Relaxed structures from a DFT study of Cd on Ge's site in GeO2 (P42/mnm)

They can include metastable forms and reference structures, such as a clean host or a free molecule. Learned potentials proposed many of the starting structures, and made any amorphous part.

A periodic cell (CdGe47O96, charge -1, net moment 1 μB), relaxed in HSE06:
144
Lattice="0 8.8155 8.5845 8.8155 0 -8.5845 0 8.8155 -8.5845" pbc="T T T"
O 7.461 7.47 -14.309
Ge 8.811 8.82 -14.309
O 7.99 5.301 -12.898
Ge 6.617 6.617 -12.878
O 5.266 7.966 -12.875
O 7.964 9.667 -12.867
Ge 6.612 11.019 -12.855
O 7.472 7.466 -11.441
Ge 4.401 8.809 -11.445
O 5.757 10.165 -11.436
O 7.466 11.874 -11.436
O 7.952 5.244 -10.015
Ge 6.61 6.604 -10.015
O 5.262 7.963 -10.015
O 3.555 9.669 -10.015
O 7.963 9.667 -10.015
Ge 6.612 11.019 -10.015
O 5.26 12.371 -10.015
O 7.961 14.076 -10.015
Ge 4.372 4.444 -8.584
O 5.753 5.781 -8.572
O 3.063 7.471 -8.566
O 7.472 7.466 -8.589
Ge 0.036 8.779 -8.584
Ge 4.401 8.809 -8.585
O 1.374 10.161 -8.573
O 5.757 10.165 -8.594
O 7.466 11.874 -8.594
O 7.47 16.257 -8.572
O 7.521 3.114 -8.399
Ge 2.204 6.612 -7.153
Ge 6.617 6.617 -7.152
O 5.266 7.966 -7.155
O 3.558 9.674 -7.155
O 7.964 9.667 -7.163
Ge 2.209 11.024 -7.152
Ge 6.612 11.019 -7.175
O 5.26 12.371 -7.163
O 7.957 14.073 -7.155
Ge 6.606 15.422 -7.152
O 7.977 0.838 -7.146
Ge 6.611 2.203 -7.106
O 5.246 3.57 -7.146
O 3.544 5.271 -7.145
O 7.989 5.3 -7.133
O 0.863 7.952 -7.145
O 5.757 10.165 -5.759
O 7.467 11.874 -5.76
O 5.757 1.349 -5.686
O 3.063 3.053 -5.725
O 7.466 3.058 -5.686
Ge 4.412 4.403 -5.724
O 1.353 5.76 -5.726
O 5.763 5.753 -5.724
O 3.055 7.463 -5.726
O 7.461 7.47 -5.721
Ge 4.405 8.813 -5.73
Ge 8.811 8.82 -5.722
O 1.345 10.17 -5.724
O 3.063 11.868 -5.721
Ge 4.412 13.218 -5.721
O 5.763 14.568 -5.721
O 3.558 0.858 -4.29
Ge 2.209 2.209 -4.294
O 0.893 3.582 -4.313
O 5.26 3.556 -4.283
O 3.553 5.262 -4.294
O 7.957 5.257 -4.291
Ge 2.204 6.611 -4.298
Ge 6.606 6.606 -4.294
O 5.234 7.923 -4.313
O 0.854 7.961 -4.294
O 3.515 9.642 -4.313
O 7.977 9.653 -4.3
Ge 2.199 11.014 -4.294
Ge 6.612 11.019 -4.34
O 0.849 12.365 -4.291
O 5.246 12.385 -4.3
O 3.544 14.086 -4.3
O 5.702 10.109 -3.046
O 7.522 11.93 -3.047
O 3.058 3.065 -2.857
Ge 0.006 4.413 -2.879
Ge 4.406 4.41 -2.86
O 1.352 5.76 -2.859
O 5.751 5.757 -2.857
O 7.47 7.442 -2.873
O 3.055 7.463 -2.859
Ge 0.002 8.813 -2.86
Ge 4.402 8.81 -2.878
O 1.35 10.158 -2.857
O 3.034 11.877 -2.873
Ge 0.006 13.23 -2.861
Ge 4.372 13.259 -2.861
O 1.344 14.567 -2.879
O 5.753 14.597 -2.873
O 3.063 16.287 -2.879
Ge 2.196 2.202 -1.43
O 0.836 3.544 -1.431
O 3.551 5.265 -1.43
Ge 2.204 6.611 -1.43
Ge 6.614 6.619 -1.43
O 0.857 7.958 -1.43
O 5.271 7.979 -1.43
O 8.1 9.531 -1.431
O 3.572 9.679 -1.43
Ge 2.211 11.021 -1.43
Cd 6.612 11.019 -1.43
O 0.852 12.369 -1.431
O 5.124 12.507 -1.431
O 3.488 14.142 -1.43
Ge 2.204 15.427 -1.43
O 0.919 16.711 -1.431
O 3.058 3.065 -0.004
Ge 0.006 4.413 0.017
Ge 4.406 4.41 -0.001
O 1.352 5.76 -0.001
O 5.751 5.757 -0.004
O 3.055 7.463 -0.002
Ge 0.002 8.813 -0.001
Ge 4.402 8.81 0.018
O 1.35 10.158 -0.004
O 3.034 11.877 0.012
Ge 0.007 13.23 0
O 1.344 14.567 0.018
O 5.701 10.109 0.186
O 3.553 5.262 1.433
Ge 2.204 6.611 1.437
O 0.854 7.961 1.433
Ge 2.199 11.014 1.433
O 0.85 12.365 1.429
O 0.892 3.581 1.452
O 5.234 7.922 1.452
O 3.515 9.641 1.452
Ge 0.003 4.41 2.869
O 1.353 5.76 2.865
O 3.055 7.463 2.865
Ge 4.405 8.813 2.869
O 1.345 10.17 2.864
Ge 0.003 13.226 2.854
Ge 2.204 6.611 4.292
O 0.863 7.952 4.284
Ge 0.036 8.779 5.723
O 1.373 10.161 5.711

A periodic cell (CdGe47O96, charge -2), relaxed in HSE06:
144
Lattice="0 8.8155 8.5845 8.8155 0 -8.5845 0 8.8155 -8.5845" pbc="T T T"
O 7.465 7.466 -14.307
Ge 6.604 6.619 -12.878
O 5.267 7.956 -12.859
O 7.96 9.646 -12.863
O 7.468 7.464 -11.451
Ge 4.407 8.816 -11.444
O 5.746 10.155 -11.44
O 7.443 11.851 -11.435
O 7.96 5.262 -10.061
Ge 6.611 6.612 -10.023
O 5.256 7.966 -10.023
O 3.558 9.665 -10.023
O 7.971 9.682 -10.019
Ge 6.615 11.024 -10.017
O 5.273 12.379 -10.019
O 7.96 14.078 -9.967
O 7.443 3.036 -8.594
Ge 4.404 4.419 -8.587
O 5.688 5.805 -8.62
O 3.056 7.465 -8.588
O 7.418 7.534 -8.619
Ge 0.011 8.813 -8.587
Ge 4.407 8.816 -8.586
Ge 8.803 8.819 -8.587
O 1.396 10.097 -8.62
O 5.758 10.167 -8.588
O 3.125 11.827 -8.62
O 7.461 11.87 -8.572
Ge 4.41 13.212 -8.587
O 5.759 14.57 -8.578
O 7.468 16.28 -8.578
O 7.882 5.34 -7.394
O 7.96 0.831 -7.166
Ge 6.58 2.173 -7.154
O 5.237 3.553 -7.166
Ge 2.205 6.614 -7.152
Ge 6.625 6.598 -7.182
O 5.26 7.963 -7.151
O 3.554 9.669 -7.151
Ge 2.189 11.034 -7.182
Ge 6.609 11.018 -7.152
Ge 6.604 15.434 -7.151
O 3.549 5.268 -7.147
O 0.859 7.957 -7.147
O 7.955 9.674 -7.147
O 5.265 12.363 -7.147
O 7.96 14.078 -7.142
O 5.692 1.285 -5.722
O 7.326 2.919 -5.722
O 3.057 3.058 -5.722
Ge 4.423 4.413 -5.722
O 1.35 5.759 -5.722
O 5.773 5.75 -5.722
O 3.057 7.466 -5.722
O 7.473 7.45 -5.722
Ge 0.005 8.832 -5.722
Ge 4.407 8.816 -5.722
Ge 8.809 8.8 -5.722
O 1.341 10.181 -5.722
O 5.756 10.165 -5.722
O 3.041 11.881 -5.722
O 7.464 11.873 -5.722
Ge 4.391 13.218 -5.722
O 5.757 14.573 -5.722
O 3.547 0.86 -4.275
Ge 2.21 2.197 -4.293
Ge 6.58 2.173 -4.291
O 5.237 3.553 -4.278
O 3.549 5.268 -4.297
Ge 2.205 6.614 -4.293
Ge 6.625 6.598 -4.262
O 0.859 7.957 -4.297
O 5.26 7.963 -4.294
O 3.554 9.669 -4.294
O 7.955 9.674 -4.297
Ge 2.189 11.033 -4.262
Ge 6.609 11.018 -4.293
O 5.265 12.363 -4.297
O 3.577 14.078 -4.278
O 7.96 14.078 -4.303
O 7.883 5.34 -4.051
O 0.931 12.291 -4.05
O 3.055 3.062 -2.866
Ge -0.001 4.408 -2.878
Ge 4.404 4.419 -2.857
O 1.353 5.761 -2.872
O 3.056 7.465 -2.857
Ge 0.011 8.813 -2.857
Ge 4.407 8.816 -2.858
Ge 8.803 8.819 -2.857
O 5.758 10.167 -2.857
O 7.461 11.87 -2.872
Ge 4.41 13.212 -2.857
O 1.371 14.596 -2.85
O 5.759 14.57 -2.866
O 3.068 16.292 -2.855
O 5.688 5.805 -2.825
O 7.418 7.534 -2.825
O 1.396 10.097 -2.825
O 3.126 11.827 -2.825
Ge -0.001 13.223 -2.833
O 0.854 3.553 -1.477
Ge 2.203 2.204 -1.439
O 3.541 5.252 -1.425
Ge 2.199 6.607 -1.427
Ge 6.611 6.612 -1.421
O 0.843 7.95 -1.425
O 5.256 7.966 -1.422
O 3.558 9.665 -1.422
O 7.971 9.682 -1.425
Ge 2.203 11.019 -1.421
Ge 6.615 11.024 -1.427
O 0.854 12.369 -1.383
O 5.273 12.379 -1.425
O 3.541 14.067 -1.434
Ge 2.199 15.423 -1.433
O 0.843 16.765 -1.434
Ge -0.001 4.408 -0.027
O 1.371 5.78 -0.01
O 3.068 7.477 -0.005
Ge 4.407 8.816 -0.001
O 1.346 10.167 0.006
O 5.746 10.155 -0.004
O 3.055 11.877 0.006
Ge -0.001 13.223 0.018
O 1.353 14.577 0.012
O 0.931 3.476 1.19
O 3.577 5.263 1.418
Ge 2.234 6.643 1.431
O 0.854 7.985 1.418
O 5.267 7.956 1.415
O 3.547 9.676 1.415
Ge 2.21 11.013 1.433
O 0.854 12.369 1.443
Cd 0 4.408 2.862
O 1.488 5.897 2.862
O 3.122 7.531 2.862
Ge 4.407 8.816 2.862
O 1.349 10.165 2.862
Ge -0.001 13.223 2.862
Ge 2.234 6.643 4.294
O 0.854 7.985 4.306
O 0.854 12.369 4.282
O 1.346 10.167 5.718

A periodic cell (CdGe47O96, net moment 2 μB), relaxed in DD-r2SCAN (24.9% exact exchange):
144
Lattice="0 8.7384 8.5328 8.7384 0 -8.5328 0 8.7384 -8.5328" pbc="T T T"
O 7.396 7.407 -14.212
Ge 8.711 8.766 -14.198
O 7.881 9.596 -12.784
Ge 8.733 4.365 -11.366
O 7.407 7.399 -11.375
Ge 4.373 8.743 -11.385
O 5.707 10.077 -11.38
O 7.4 11.77 -11.38
Ge 8.733 13.103 -11.385
Ge 6.556 6.557 -9.956
O 5.245 7.911 -9.971
O 3.541 9.615 -9.971
O 7.887 9.589 -9.951
Ge 6.553 10.923 -9.962
O 5.22 12.257 -9.951
O 7.861 13.936 -9.971
O 7.888 5.217 -9.949
O 3.083 7.453 -8.708
O 7.403 3.034 -8.537
Ge 8.734 4.365 -8.529
O 5.711 5.701 -8.54
O 7.397 7.407 -8.527
Ge 8.736 8.74 -8.528
Ge 4.389 8.758 -8.546
O 5.709 10.078 -8.53
O 3.037 11.767 -8.527
O 7.398 11.768 -8.53
Ge 4.371 13.106 -8.528
Ge 8.718 13.088 -8.546
O 5.71 14.44 -8.527
O 7.865 0.873 -7.11
Ge 6.553 2.185 -7.11
O 5.241 3.497 -7.11
O 3.607 5.131 -7.11
O 7.886 5.216 -7.11
Cd 2.184 6.554 -7.11
Ge 6.547 6.551 -7.11
O 5.195 7.878 -7.11
O 0.761 7.977 -7.11
O 3.508 9.565 -7.11
O 7.885 9.591 -7.11
Ge 2.181 10.917 -7.11
Ge 6.553 10.923 -7.11
O 5.222 12.255 -7.11
O 7.912 13.969 -7.11
Ge 6.559 15.296 -7.11
O 5.704 1.335 -5.682
O 3.037 3.027 -5.679
O 7.403 3.034 -5.682
Ge 4.396 4.342 -5.665
Ge 8.734 4.365 -5.69
O 5.711 5.701 -5.679
O 7.397 7.407 -5.692
Ge 8.736 8.74 -5.692
Ge 4.389 8.758 -5.673
O 1.331 10.081 -5.679
O 5.709 10.078 -5.689
O 3.037 11.767 -5.692
O 7.398 11.768 -5.689
Ge 4.371 13.106 -5.692
Ge 8.718 13.088 -5.673
O 5.71 14.44 -5.692
O 1.285 5.655 -5.511
O 3.083 7.453 -5.511
Ge 6.553 2.185 -4.265
O 5.226 3.512 -4.252
O 7.888 5.217 -4.27
Ge 6.556 6.557 -4.263
O 7.887 9.589 -4.268
Ge 2.187 10.926 -4.263
Ge 6.553 10.923 -4.257
O 0.848 12.257 -4.27
O 5.22 12.257 -4.268
O 3.522 13.955 -4.278
Ge 6.55 15.29 -4.263
O 5.219 16.629 -4.27
O 3.53 5.208 -4.25
Ge 2.184 6.554 -4.199
O 0.838 7.9 -4.25
O 5.245 7.911 -4.248
O 3.541 9.615 -4.248
O 7.861 13.936 -4.248
Ge 4.367 13.11 -2.853
O 1.333 14.441 -2.884
O 3.036 16.144 -2.884
O 3.029 3.038 -2.843
Ge 4.366 4.372 -2.834
O 1.333 5.703 -2.803
O 5.7 5.709 -2.843
O 3.036 7.405 -2.803
O 7.407 7.399 -2.844
Ge 0.002 8.736 -2.834
Ge 4.374 8.743 -2.834
O 1.339 10.07 -2.843
O 5.707 10.077 -2.84
O 3.029 11.777 -2.844
O 7.4 11.77 -2.84
O 5.7 14.447 -2.844
Ge 2.184 15.292 -1.488
Ge 2.187 2.188 -1.423
O 0.848 3.519 -1.416
O 3.522 5.216 -1.408
Ge 2.184 6.554 -1.393
Ge 6.55 6.551 -1.423
O 0.847 7.892 -1.408
O 5.219 7.891 -1.416
O 3.521 9.589 -1.416
O 7.881 9.596 -1.435
Ge 2.182 10.92 -1.423
Ge 6.553 10.923 -1.422
O 0.827 12.231 -1.438
O 5.226 12.251 -1.435
O 3.53 13.946 -1.437
O 0.838 16.638 -1.437
O 1.286 14.393 -0.176
O 1.331 1.342 -0.007
O 1.334 5.703 0.012
O 3.035 7.405 0.012
O 7.396 7.407 -0.007
Ge 4.373 8.743 0.004
Ge 8.711 8.766 -0.021
O 1.332 10.079 0.006
O 5.704 10.074 -0.004
O 3.037 11.766 -0.007
Ge 4.396 13.081 -0.021
O 0.846 3.517 1.423
O 3.522 5.216 1.423
Ge 2.184 6.554 1.423
O 0.846 7.892 1.423
O 5.221 7.892 1.423
O 3.523 9.591 1.423
Ge 2.188 10.929 1.423
O 0.861 12.282 1.423
O 1.334 5.703 2.834
O 3.035 7.405 2.834
Ge 4.373 8.743 2.843
O 1.332 10.079 2.841
Ge 2.184 6.554 4.24
O 0.847 7.892 4.254
O 3.521 9.589 4.262
Ge 2.182 10.92 4.269
O 0.827 12.231 4.284
Ge 0.002 8.736 5.68
O 1.339 10.07 5.689

A periodic cell (CdGe47O96, charge -1, net moment 1 μB), relaxed in DD-r2SCAN (24.9% exact exchange):
144
Lattice="0 8.7384 8.5328 8.7384 0 -8.5328 0 8.7384 -8.5328" pbc="T T T"
O 7.398 7.408 -14.222
Ge 8.734 8.743 -14.222
O 7.917 5.257 -12.819
Ge 6.559 6.559 -12.8
O 5.222 7.894 -12.797
O 7.891 9.586 -12.79
Ge 6.553 10.923 -12.778
O 7.409 7.404 -11.372
Ge 4.363 8.733 -11.376
O 5.704 10.074 -11.367
O 7.403 11.773 -11.367
O 7.879 5.201 -9.954
Ge 6.551 6.546 -9.954
O 5.218 7.891 -9.954
O 3.521 9.588 -9.954
O 7.89 9.586 -9.954
Ge 6.553 10.923 -9.954
O 5.216 12.26 -9.954
O 7.889 13.955 -9.954
Ge 4.334 4.404 -8.532
O 5.7 5.729 -8.52
O 3.039 7.409 -8.515
O 7.409 7.404 -8.537
Ge 0.034 8.704 -8.532
Ge 4.363 8.733 -8.533
O 1.359 10.07 -8.52
O 5.704 10.074 -8.541
O 7.403 11.773 -8.541
O 7.407 16.118 -8.52
O 7.458 3.09 -8.349
O 7.904 0.834 -7.102
Ge 6.553 2.185 -7.064
O 5.203 3.535 -7.102
O 3.511 5.227 -7.102
O 7.916 5.257 -7.089
Ge 2.184 6.554 -7.11
Ge 6.558 6.559 -7.108
O 0.858 7.881 -7.102
O 5.222 7.894 -7.111
O 3.524 9.592 -7.111
O 7.891 9.586 -7.119
Ge 2.189 10.928 -7.108
Ge 6.553 10.923 -7.131
O 5.216 12.261 -7.119
O 7.885 13.952 -7.111
Ge 6.548 15.287 -7.108
O 5.703 1.335 -5.652
O 3.038 3.029 -5.69
O 7.403 3.035 -5.653
Ge 4.373 4.365 -5.689
O 1.338 5.708 -5.692
O 5.709 5.7 -5.69
O 3.031 7.401 -5.692
O 7.398 7.408 -5.686
Ge 4.366 8.736 -5.695
Ge 8.734 8.743 -5.687
O 1.33 10.079 -5.69
O 5.703 10.073 -5.723
O 3.038 11.768 -5.686
O 7.404 11.774 -5.724
Ge 4.373 13.104 -5.687
O 5.709 14.438 -5.686
O 3.524 0.854 -4.264
Ge 2.189 2.19 -4.268
O 0.887 3.548 -4.287
O 5.216 3.522 -4.257
O 3.519 5.219 -4.268
O 7.884 5.214 -4.265
Ge 6.548 6.549 -4.268
Ge 2.184 6.554 -4.272
O 0.849 7.889 -4.268
O 5.19 7.851 -4.286
O 3.482 9.56 -4.286
O 7.904 9.573 -4.274
Ge 2.179 10.918 -4.268
Ge 6.554 10.924 -4.312
O 0.844 12.254 -4.265
O 5.203 12.274 -4.274
O 3.511 13.966 -4.274
O 5.649 10.019 -3.027
O 7.459 11.828 -3.027
Ge 0.007 4.376 -2.861
O 7.407 7.38 -2.856
Ge 4.362 8.732 -2.86
O 3.01 11.777 -2.856
O 1.33 14.438 -2.861
O 5.7 14.467 -2.856
O 3.039 16.147 -2.861
O 3.034 3.04 -2.839
Ge 4.367 4.371 -2.842
O 1.338 5.708 -2.842
O 5.698 5.705 -2.839
O 3.031 7.4 -2.842
Ge 0.001 8.737 -2.842
O 1.335 10.068 -2.839
Ge 0.005 13.113 -2.843
Ge 4.334 13.142 -2.844
Ge 2.176 2.182 -1.422
O 0.831 3.511 -1.422
O 3.517 5.222 -1.422
Ge 2.184 6.554 -1.422
Ge 6.556 6.562 -1.422
O 0.852 7.887 -1.422
O 5.227 7.907 -1.421
O 8.027 9.449 -1.422
O 3.537 9.597 -1.422
Ge 2.192 10.926 -1.422
Cd 6.554 10.923 -1.422
O 0.847 12.259 -1.422
O 5.08 12.397 -1.422
O 3.457 14.02 -1.422
Ge 2.184 15.293 -1.422
O 0.912 16.565 -1.422
O 3.034 3.04 -0.004
Ge 0.007 4.376 0.017
Ge 4.367 4.371 -0.001
O 1.338 5.708 -0.001
O 5.698 5.705 -0.004
O 3.031 7.4 -0.001
Ge 0.001 8.737 -0.001
Ge 4.362 8.732 0.017
O 1.335 10.068 -0.004
O 3.01 11.777 0.013
Ge 0.005 13.113 0
O 1.33 14.438 0.018
O 5.648 10.019 0.184
O 0.887 3.548 1.443
O 3.519 5.219 1.425
Ge 2.184 6.554 1.429
O 0.849 7.889 1.425
O 5.19 7.851 1.443
O 3.481 9.56 1.444
Ge 2.179 10.918 1.425
O 0.844 12.254 1.421
O 1.338 5.708 2.849
O 3.031 7.4 2.849
O 1.33 10.079 2.847
Ge 0.002 13.111 2.838
Ge 0.002 4.372 2.852
Ge 4.366 8.736 2.852
Ge 2.184 6.554 4.267
O 0.858 7.881 4.259
Ge 0.034 8.704 5.689
O 1.359 10.07 5.677

A periodic cell (CdGe47O96, charge -2), relaxed in DD-r2SCAN (24.9% exact exchange):
144
Lattice="0 8.7384 8.5328 8.7384 0 -8.5328 0 8.7384 -8.5328" pbc="T T T"
O 7.403 7.403 -14.221
Ge 6.548 6.56 -12.8
O 5.224 7.884 -12.782
O 7.888 9.564 -12.785
O 7.406 7.401 -11.381
Ge 4.369 8.739 -11.376
O 5.694 10.064 -11.371
O 7.381 11.751 -11.365
O 7.888 5.219 -10
Ge 6.553 6.554 -9.962
O 5.213 7.894 -9.963
O 3.524 9.583 -9.963
O 7.899 9.6 -9.959
Ge 6.558 10.928 -9.957
O 5.23 12.269 -9.959
O 7.888 13.958 -9.908
O 5.636 5.752 -8.568
O 7.356 7.472 -8.568
O 1.382 10.005 -8.568
O 3.102 11.725 -8.568
O 7.381 3.013 -8.544
Ge 4.365 4.38 -8.535
O 3.033 7.402 -8.536
Ge 0.01 8.735 -8.535
Ge 4.369 8.739 -8.536
Ge 8.727 8.742 -8.535
O 5.705 10.075 -8.536
O 7.399 11.769 -8.521
Ge 4.372 13.097 -8.535
O 5.706 14.44 -8.527
O 7.406 16.14 -8.527
O 7.81 5.297 -7.352
O 7.888 0.826 -7.123
Ge 6.524 2.155 -7.111
O 5.194 3.519 -7.123
O 3.515 5.224 -7.104
Ge 6.564 6.543 -7.138
Ge 2.186 6.556 -7.109
O 0.854 7.885 -7.104
O 5.217 7.891 -7.108
O 3.521 9.586 -7.108
O 7.884 9.592 -7.104
Ge 2.174 10.934 -7.138
Ge 6.552 10.921 -7.109
O 5.223 12.253 -7.104
O 7.888 13.957 -7.099
Ge 6.548 15.298 -7.109
O 5.641 1.273 -5.688
O 7.264 2.895 -5.688
O 3.033 3.034 -5.688
Ge 4.385 4.373 -5.688
O 1.336 5.706 -5.688
O 5.719 5.698 -5.688
O 3.034 7.404 -5.688
O 7.41 7.388 -5.688
Ge 4.369 8.739 -5.688
Ge 8.734 8.723 -5.688
Ge 0.004 8.754 -5.688
O 1.328 10.089 -5.688
O 5.704 10.074 -5.688
O 3.019 11.779 -5.688
O 7.402 11.772 -5.688
Ge 4.353 13.104 -5.688
O 5.704 14.443 -5.688
Ge 2.19 2.179 -4.267
Ge 6.524 2.155 -4.264
O 5.194 3.519 -4.252
O 3.515 5.224 -4.272
Ge 2.186 6.556 -4.267
O 0.854 7.885 -4.272
O 5.217 7.891 -4.268
O 3.521 9.586 -4.268
O 7.884 9.592 -4.272
Ge 6.552 10.921 -4.267
O 5.223 12.253 -4.272
O 3.543 13.958 -4.252
O 7.888 13.957 -4.276
O 3.514 0.855 -4.25
Ge 6.564 6.543 -4.237
Ge 2.174 10.934 -4.237
O 7.81 5.297 -4.023
O 0.927 12.18 -4.023
Ge 0 4.369 -2.86
O 1.339 5.708 -2.855
O 7.399 11.769 -2.855
O 3.032 3.037 -2.849
Ge 4.365 4.38 -2.84
O 5.636 5.752 -2.808
O 3.033 7.402 -2.84
O 7.356 7.472 -2.808
Ge 0.01 8.735 -2.84
Ge 4.369 8.739 -2.84
Ge 8.727 8.742 -2.84
O 1.382 10.005 -2.808
O 5.705 10.075 -2.84
O 3.102 11.725 -2.808
Ge 0 13.108 -2.817
Ge 4.372 13.097 -2.84
O 5.706 14.44 -2.849
O 1.356 14.465 -2.832
O 3.043 16.151 -2.838
O 0.849 3.52 -1.468
Ge 2.184 2.185 -1.429
O 3.508 5.209 -1.417
Ge 2.18 6.55 -1.418
Ge 6.553 6.554 -1.414
O 0.839 7.877 -1.417
O 5.213 7.894 -1.412
O 3.524 9.583 -1.412
O 7.899 9.6 -1.417
Ge 2.184 10.923 -1.414
Ge 6.558 10.928 -1.418
O 0.849 12.258 -1.375
O 5.23 12.269 -1.417
O 3.508 13.947 -1.426
Ge 2.18 15.288 -1.424
O 0.839 16.616 -1.426
Ge 0 4.369 -0.026
O 1.356 5.726 -0.011
O 3.043 7.413 -0.004
Ge 4.369 8.739 0
O 1.332 10.076 0.006
O 5.694 10.064 -0.004
O 3.032 11.776 0.006
Ge 0 13.108 0.017
O 1.339 14.447 0.012
O 0.927 3.441 1.18
O 3.543 5.22 1.409
Ge 2.214 6.583 1.422
O 0.85 7.913 1.409
O 5.224 7.884 1.407
O 3.514 9.594 1.407
Ge 2.19 10.917 1.424
O 0.849 12.258 1.434
Cd 0 4.369 2.845
O 1.474 5.844 2.845
O 3.096 7.466 2.845
Ge 4.369 8.739 2.845
O 1.335 10.074 2.845
Ge 0 13.108 2.845
Ge 2.214 6.583 4.268
O 0.85 7.913 4.281
O 0.849 12.258 4.256
O 1.332 10.076 5.684

A periodic cell (CdGe47O96, charge -1, net moment 1 μB), relaxed in r2SCAN:
144
Lattice="0 8.8232 8.6103 8.8232 0 -8.6103 0 8.8232 -8.6103" pbc="T T T"
O 7.467 7.479 -14.352
Ge 8.818 8.828 -14.352
O 7.997 5.31 -12.937
Ge 6.622 6.623 -12.917
O 5.271 7.972 -12.913
O 7.969 9.677 -12.906
Ge 6.617 11.029 -12.893
O 7.48 7.474 -11.475
Ge 4.405 8.817 -11.479
O 5.76 10.173 -11.47
O 7.474 11.886 -11.47
O 7.956 5.248 -10.045
Ge 6.616 6.609 -10.045
O 5.267 7.968 -10.045
O 3.556 9.679 -10.045
O 7.969 9.678 -10.045
Ge 6.617 11.029 -10.045
O 5.265 12.381 -10.045
O 7.967 14.09 -10.045
Ge 4.377 4.447 -8.61
O 5.758 5.784 -8.598
O 3.067 7.479 -8.592
O 7.48 7.474 -8.614
Ge 0.034 8.789 -8.61
Ge 4.405 8.817 -8.611
O 1.372 10.17 -8.598
O 5.76 10.173 -8.62
O 7.474 11.886 -8.62
O 7.476 16.275 -8.598
O 7.531 3.121 -8.417
O 7.983 0.841 -7.166
O 5.251 3.572 -7.166
O 3.546 5.277 -7.167
O 7.997 5.31 -7.152
Ge 2.205 6.618 -7.175
Ge 6.622 6.623 -7.173
O 0.865 7.958 -7.167
O 5.271 7.972 -7.177
O 3.559 9.684 -7.177
O 7.969 9.677 -7.184
Ge 2.211 11.034 -7.173
Ge 6.617 11.029 -7.197
O 5.265 12.381 -7.184
O 7.963 14.087 -7.177
Ge 6.612 15.436 -7.173
Ge 6.617 2.206 -7.127
O 5.76 10.173 -5.777
O 7.474 11.886 -5.777
O 5.76 1.349 -5.702
O 3.067 3.057 -5.742
O 7.474 3.063 -5.702
Ge 4.416 4.408 -5.741
O 1.353 5.765 -5.744
O 5.767 5.756 -5.742
O 3.058 7.471 -5.744
O 7.468 7.479 -5.738
Ge 4.409 8.821 -5.748
Ge 8.819 8.828 -5.738
O 1.344 10.179 -5.742
O 3.067 11.88 -5.738
Ge 4.416 13.231 -5.738
O 5.767 14.58 -5.738
Ge 6.617 11.029 -4.352
O 3.559 0.86 -4.303
Ge 2.211 2.211 -4.306
O 0.897 3.586 -4.327
O 5.265 3.558 -4.295
O 3.555 5.268 -4.307
O 7.963 5.264 -4.303
Ge 2.205 6.618 -4.31
Ge 6.612 6.612 -4.306
O 5.237 7.926 -4.327
O 0.856 7.967 -4.307
O 3.514 9.649 -4.327
O 7.983 9.664 -4.313
Ge 2.2 11.024 -4.306
O 0.851 12.375 -4.303
O 5.252 12.395 -4.313
O 3.546 14.1 -4.313
O 5.703 10.114 -3.063
O 7.532 11.944 -3.063
O 3.061 3.069 -2.865
Ge 0.004 4.417 -2.887
Ge 4.409 4.414 -2.868
O 1.352 5.764 -2.867
O 5.754 5.762 -2.865
O 3.059 7.471 -2.867
O 7.476 7.451 -2.882
Ge 0.002 8.822 -2.868
Ge 4.407 8.819 -2.887
O 1.35 10.167 -2.865
O 3.039 11.889 -2.882
Ge 0.006 13.242 -2.869
Ge 4.377 13.27 -2.869
O 1.344 14.58 -2.887
O 5.758 14.607 -2.882
O 3.067 16.302 -2.887
Ge 2.197 2.205 -1.434
O 0.836 3.545 -1.434
O 3.552 5.271 -1.434
Ge 2.205 6.618 -1.434
Ge 6.619 6.626 -1.434
O 0.859 7.965 -1.434
O 5.278 7.987 -1.434
O 8.103 9.544 -1.434
O 3.575 9.691 -1.434
Ge 2.214 11.031 -1.434
Cd 6.617 11.029 -1.434
O 0.855 12.379 -1.434
O 5.131 12.515 -1.434
O 3.491 14.155 -1.434
Ge 2.205 15.441 -1.434
O 0.92 16.727 -1.434
O 3.061 3.069 -0.004
Ge 0.004 4.417 0.018
Ge 4.409 4.414 -0.001
O 1.352 5.764 -0.001
O 5.754 5.762 -0.004
O 3.059 7.471 -0.002
Ge 0.002 8.822 -0.001
Ge 4.407 8.819 0.019
O 1.35 10.167 -0.004
O 3.039 11.889 0.013
Ge 0.006 13.242 0
O 1.344 14.58 0.018
O 5.702 10.115 0.194
O 3.555 5.268 1.438
Ge 2.206 6.618 1.441
O 0.856 7.967 1.438
Ge 2.2 11.024 1.437
O 0.851 12.375 1.434
O 0.897 3.586 1.458
O 5.237 7.926 1.458
O 3.513 9.649 1.458
Ge 0.002 4.415 2.879
O 1.353 5.765 2.875
O 3.058 7.471 2.875
Ge 4.409 8.821 2.879
O 1.344 10.179 2.873
Ge 0.002 13.238 2.863
Ge 2.205 6.618 4.306
O 0.865 7.958 4.298
Ge 0.034 8.789 5.741
O 1.372 10.17 5.729
